compound, symmetry, case, theory, remark, result
interstitial Cu in amorphous Ta4N, -, "relaxed from the largest voids, site-averaged", r2SCAN meta-GGA, not checked against measurements; a learned potential made the glass, solution energy relative to bulk Cu -0.25 eV
the gas-phase reaction Si2Cl6 → SiCl4 + SiCl2, -, -, CCSD(T)//PBE0-D3(BJ), not checked against measurements, ΔrH(298 K) 139.1 kJ/mol
a-Si3N4 with an areal density of 4.3 per nm² for NH2 and 4.3 per nm² for NH, -, "reaction N-H* + MoO2Cl2 → N-MoO2Cl* + HCl at a full inhibitor layer of acetylacetone (enol) (bound by Hacac + NH2* → C5H7O2* + NH3; 3.4 per nm²), supercell area of 1.16 nm²", HSE06-D3(BJ)//r2SCAN+rVV10, "not checked against measurements; from a constrained structure, not a true saddle; its edge-sharing tetrahedra may be unusually reactive; one patch of a glass that a learned potential made; the slab has a lower form", "transition-state level, with the zero of energy at the separated reactants 2.91 eV; activation barrier relative to the adsorbed state 3.91 eV"
"Hf(OMe)4 adsorbed on Si0.5Ge0.5(100)-(2×1), with one H on each dimer atom", -, 0.82 intact molecules per nm², HSE06-D3//r2SCAN+rVV10, "not checked against measurements; one random arrangement of the alloy; counts from the monomer, though the vapour can be largely dimers; at best metastable, as a reacted form is lower in r2SCAN+rVV10", adsorption energy E_ads (negative = exothermic) -0.63 eV
S substituting for Co at the coincidence interface of Si-terminated CoSi2(111) with bcc Ta(110), -, "substituting on the most open Co site, one solute atom per 1.22 nm², matched at 5:8 surface cells, rotated by 24.7°, Ta strained by 0.5% and -1.5%", r2SCAN meta-GGA, "not checked against measurements; an idealized interface, with no sites tried inside the Ta; the solute relaxes over 1 Å off that site", segregation energy relative to a substitutional site in bulk CoSi2 (negative = favorable segregation) -0.29 eV
isolated Ru adatom at the A step of stepped Ni(111) (square microfacet), -, -, r2SCAN+rVV10, -, E_step − E_terrace (adatom at the lower step edge) -1.218 eV
the gas-phase dissociation SnCl3(OCH2CF3) → SnCl2(OCH2CF3) + Cl, -, -, r2SCAN-D4//ωB97X-D3(BJ), not checked against measurements, energy required to break the bond at T = 0 K 3.43 eV
"H-terminated Si(100)-(2×1), one H per surface dimer atom", -, "reaction Si-H* + HfCp(OMe)3 → Si-OMe* + HfH(C5H5)(OMe)2 (HfCp(OMe)3 = (cyclopentadienyl)trimethoxohafnium), supercell area of 1.18 nm²", HSE06-D3(BJ)//r2SCAN+rVV10, not checked against measurements, E(adsorbed products) − E(separated reactants) -0.24 eV; E(separated products) − E(separated reactants) 0.63 eV; desorption energy of the gaseous by-product 0.87 eV
Al3Hf, I4/mmm, "chlorine replacing aluminum, Al site, Wyckoff position 4d, Al3Ti-type (D0_22)", r2SCAN + defect scattering theory, not checked against measurements, "Tr(Δρ0)/(3c) (c → 0) 17.1 μΩ cm per at.%; dilute-limit defect resistivity per at.% for current along a 15.6 μΩ cm per at.%; Δρ0,c per at.% in the dilute limit 19.9 μΩ cm per at.%"
charge-compensated P-doped monoclinic HfO2 (P21/c) with P on 12.5% of the metal sites and metal vacancies on 3.12% of the metal sites, -, "no applied stress, one SQS realization with cell contents Hf27P4O64", r2SCAN meta-GGA, -, "mean static k value at fixed strain 17.4; lowest principal low-frequency permittivity at constant strain, electronic plus ionic 14.9; intermediate principal value of the clamped static dielectric tensor 16.9; ε_max^S (static, largest principal value) 20.4"
gas-phase reaction HfCpCl3 + SiH3OSiOSiH3 → Hf(SiCl(OSiH3)2)CpCl2, -, "second reactant: a molecular model of a twofold Si, which is a silylene; surface modeled: silica", PBE0-D3(BJ)//ωB97X-D3(BJ), not checked against measurements, ΔrH(298 K) -80.0 kJ/mol
one W atom on free-standing pristine monolayer 1T-PtSe2, -, -, r2SCAN+rVV10, this method missed its lab check; may not be converged, "Eb at the lowest-energy site, relative to the free atom (positive = bound) 5.49 eV; ETS − E_free atom for penetration through the sheet -4.43 eV; most favorable site energy measured from bulk tungsten 2.87 eV; E_f of the penetration transition state (μ_W = bulk W) 3.93 eV"
InLaPt4, F-43m, r2SCAN-optimized geometry, r2SCAN+SOC + Boltzmann transport with a constant mean free path, the same calculation in r2SCAN missed its lab check; the mean Hall coefficient's sign depends on the scattering that is assumed, ordinary Hall coefficient for ωcτ ≪ 1 at 295 K (RH < 0 for electrons) 1.30 ×10⁻¹⁰ m³/C
water-solvated HNO2, -, "singlet, protonated at O; ligand, in any protonation state: nitrite", ωB97M-V/SMD//B3LYP-D4 with no outer waters, -, IAO charge on the most negative donor atom -0.44 e; IAO charge on the most positive H 0.441 e
CuAu-type As2GaIn, -, "carbon interstitial defect, ordered alloy, at the energy minimum of the migration path", HSE06 hybrid DFT, a rival form or path lies close; not checked against measurements, "minimum principal component of the elastic dipole tensor, charge state +2, Fermi level at the valence band maximum (positive for expansion) -1.9 eV; middle of the three eigenvalues of the elastic dipole P, charge state q = +2, Fermi level pinned at the VBM, P > 0 for expansion 7.1 eV; maximum eigenvalue of the elastic dipole tensor Pij for q = +2 and EF = E_VBM (positive = expansive) 17.5 eV"
AlRu, Pm-3m, "antiphase domain boundary on (110), 1/2[1-11] shift, after a sideways translation away from the ideal geometry", PBEsol on r2SCAN geometries, the same calculation in r2SCAN missed its lab check, fault energy per unit area 592 mJ/m²
free-standing (100) slab of polar orthorhombic (Pca21) Hf0.5Zr0.5O2 with 6 cation layers, -, "polar axis c, Hf and Zr in alternate planes, 1×2 cell, bare, doped with 2 Gd for Hf and 1 O vacancy per 51 Å² cell, dopants in the middle layers", r2SCAN on r2SCAN+rVV10 geometries, not checked against measurements; the doped film is only metastable, energy to dissolve cubic bixbyite Gd2O3 in the host and precipitate monoclinic HfO2 0.651 eV per Gd
neodymium-doped wurtzite GaN (16.7% of cation sites), -, "no applied stress, one SQS realization with cell contents Ga40Nd8N48", DFT-LDA, not checked against measurements, unit-cell dimension a 3.275 Å; lattice constant c 5.256 Å
aqueous cleavage of the Si-Si bond of SiH(OH)-SiH2 in the ring SiH(OH)(SiH2)3 (a cluster model of amorphous silicon) by F⁻, -, "extra explicit waters: 3, etchant: 1 M, mechanism: associative", ωB97M-V/C-PCM//B3LYP-D4, this method missed its lab check, Δ‡G at 25 °C (greatest increase from the reactants or any preceding local minimum) 32.1 kJ/mol; log10(k_Eyring/s⁻¹) per bond at 25 °C with 1 mol/L etchant 7.2
reaction Al(CH2CHCH2)(N(CH3)2)* → Al(N(CH3)2)* + CH2CHCH2* on Al/Ni-terminated NiAl(110), -, -, rev-vdW-DF2, -, "dTS(Al-C), breaking bond 3.25 Å; ν_imag of the transition state (magnitude, slab frozen) 29 cm-1; q_ads(TS), net Bader charge 0.06 e; zero-point energy contribution to the forward activation barrier -0.05 eV"
wurtzite GaN with Lu on 16.7% of the cation sites, -, "(0001) film at -1% biaxial strain, one quasi-random Ga40Lu8N48 cell, uniform polarization reversal through the layered hexagonal structure", HSE06 on r2SCAN+rVV10 geometries, -, calculated Eg (at the transition state) 3.06 eV
the gas-phase dissociation ScO(OH) → ScO + OH, -, -, B2GP-PLYP-D3(BJ)//ωB97X-D3(BJ), not checked against measurements, energy required to break the bond at T = 0 K 4.67 eV
"AlN (wurtzite), Ca content 8.33% and Si content 8.33% of cation sites", -, "(0001) epitaxial film, -2% biaxial strain, alloy modeled by one Al40Ca4Si4N48 SQS, polarization reversal of 48 formula units along the lowest path found without constraints", r2SCAN+rVV10, not checked against measurements, ferroelectric switching barrier 88.1 meV per formula unit
zincblende TeZn, -, germanium replacing tellurium, r2SCAN+rVV10 with HSE06 band edges, -, most positive stable charge state 1 e; lowest stable charge state -2 e